Simulation summary

crystal, space group, functional, remark, linear electrooptic coefficient r23 (electronic only) [pm/V], linear electrooptic coefficient r51 (electronic only) [pm/V], linear electrooptic coefficient r33 (electronic only) [pm/V], linear electrooptic coefficient r13 (electronic only) [pm/V], linear electrooptic coefficient r42 (electronic only) [pm/V]
Ca2ZnP2, Cmc21, r2SCAN, signs depend on the cell's orientation, 0.33, -0.20, 0.76, -0.20, 0.32